Simulation summary

compound  space group  theory  calculated blueshift of the absorption onset from the bandgap [eV]  threshold energy for direct absorption of 10 per micrometer [eV]  linear absorption coefficient (direct transitions, 589 nm) [per μm]  ideal PCE at 0.5 μm absorber thickness (direct transitions only) [%]
Ac2CeN3  Cmc21, orthorhombic  r2SCAN shifted to the HSE06 gap  0.12  1.50  15  28.5